Simulation summary

trigonal AlGaSi2O6 (P31m, no. 157) by PBEsol+D3 (remark: doubtful: it includes the strain energy of another functional's geometry) => formation energy referenced to the P-31m phases of GaSiO3 and AlSiO3 -21.12 meV per atom